DFT results

1. Cd2Al (Immm), in the unit cell of Ag2Al: PBEsol calculated electronic band gap 0.00 eV
2. Pb4SnSe4Te (R3m): PET-OMAD-S (machine-learned potential) (remark: without LO-TO splitting) ω_max(Γ) 150 cm-1
3. VZr2NbO8 (Cmm2): optB88-vdW magnetization M 0.17 μB per atom
4. Cu2ZnGeS4 (P-42m): PET-OMAD-S (machine-learned potential) isotropic shear modulus μ (Hill approximation) 33.40 GPa, VRH Young's modulus 88.28 GPa, elastic modulus C11 108.5 GPa, elastic modulus C12 69.62 GPa, elastic modulus C13 68.72 GPa, elastic modulus C33 110.4 GPa